Computed values

When the (201) Ni<sub>5</sub>CuZn<sub>2</sub>N surface [P4/mmm] is calculated with the study of adsorption in HSE06+D4 (starting from r2SCAN's structures), the adsorption energy of nitrogen from HSE06 with the D4 dispersion correction is -0.64 eV, the adsorption energy of oxygen from HSE06 with the D4 dispersion correction is -0.59 eV and the nitrogen adsorption energy minus oxygen adsorption energy using HSE06 with the D4 dispersion correction is -0.05 eV. When the (100) surface of MgMo9Zn7Al18Ge [P1] is calculated with the study of adsorption in HSE06+D4 (starting from r2SCAN's structures), the adsorption energy of nitrogen from HSE06 with the D4 dispersion correction is -1.82 eV.